Computed values

When melt-quenched amorphous Ge22Sb22Se24Te32 is calculated with r²SCAN+rVV10 (remark: a learned potential made the glass), the harmonic heat capacity (500 K) is 0.240 J/(g K) and the harmonic heat capacity (600 K) is 0.241 J/(g K).
When nickel at the silicon position (NiSi) in melt-quenched amorphous O0.6364La0.1818Si0.1818 (mean over sites) is calculated with HSE06 (remark: this method missed its lab check; a learned potential made the glass), the vertical level above valence band (charge -2 to -1) is 0.77 eV, the vertical level below conduction band (charge -2 to -1) is 5.06 eV, the vertical level above valence band (charge -3 to -2) is 2.84 eV and the vertical level below conduction band (charge -3 to -2) is 2.99 eV.
We ran r²SCAN+rVV10 on melt-quenched amorphous Si–H (69 at.% Si and 31 at.% H, ρ = 1.891 g/cm³) (remark: a learned potential made the glass) and found that its harmonic heat capacity (500 K) is 1.02 J/(g K) and its harmonic heat capacity (600 K) is 1.07 J/(g K).
We ran r²SCAN+rVV10 on melt-quenched amorphous Zr0.44Ge0.37Hf0.19O2 (remark: a learned potential made the glass) and found that its Cahill-Pohl minimum thermal conductivity at 300 K is 0.93 W/(m K), its Cahill-Pohl minimum thermal conductivity at high temperature is 1.0 W/(m K), its longitudinal speed of sound is 5.07 km/s and its transverse speed of sound is 2.61 km/s.
When amorphous Al80Ca20 oxynitride with 5% N is calculated with r²SCAN+rVV10 (remark: a learned potential made the glass), the harmonic heat capacity (100 K) is 0.251 J/(g K), the harmonic heat capacity (150 K) is 0.420 J/(g K), the harmonic heat capacity (200 K) is 0.563 J/(g K), the harmonic heat capacity (250 K) is 0.679 J/(g K), the harmonic heat capacity (300 K) is 0.770 J/(g K) and the harmonic heat capacity (400 K) is 0.895 J/(g K).
We ran r2SCAN on melt-quenched amorphous Al0.92Hf0.08O1.54 (remark: a learned potential made the glass) and found that its static dielectric constant is 10.148.
When amorphous In58Ga26Zn11Zr5 oxide is calculated with r²SCAN with HSE06's shift (remark: a learned potential made the glass), the refractive index at 633 nm is 2.062.
We ran r²SCAN+rVV10 on melt-quenched amorphous SiBaBAlOxNy (Si:Ba:B:Al = 57:18:15:10, O:N = 90:10) (remark: a learned potential made the glass) and found that its mean bond length is 1.981 Å and its formation energy is -2.812 eV/atom.
We ran r²SCAN+rVV10 on melt-quenched amorphous Ge48Se52 (remark: a learned potential made the glass) and found that its electronic dielectric constant is 11.0 and its static dielectric constant is 21.5.
We ran HSE06 on bromine at the oxygen position (BrO) in melt-quenched amorphous Si0.4N0.4O0.2 (remark: this method failed its lab check in oxides; a learned potential made the glass) and found that its standard deviation over sites of the transition level above valence band (+1/0) is 0.70 eV, its standard deviation over sites of the transition level above valence band (0/-1) is 0.78 eV and its standard deviation over sites of the transition level above valence band (+1/-1) is 0.68 eV.
When melt-quenched amorphous Si0.81P0.19O2.095 is calculated with r²SCAN+rVV10 (remark: a learned potential made the glass), the harmonic heat capacity (500 K) is 0.964 J/(g K) and the harmonic heat capacity (600 K) is 1.03 J/(g K).
When amorphous Si55C45 at 2.680 g/cm³ is calculated with r²SCAN+rVV10 (remark: a learned potential made the glass), the harmonic heat capacity (100 K) is 0.180 J/(g K), the harmonic heat capacity (150 K) is 0.357 J/(g K), the harmonic heat capacity (200 K) is 0.518 J/(g K), the harmonic heat capacity (250 K) is 0.651 J/(g K), the harmonic heat capacity (300 K) is 0.757 J/(g K) and the harmonic heat capacity (400 K) is 0.903 J/(g K).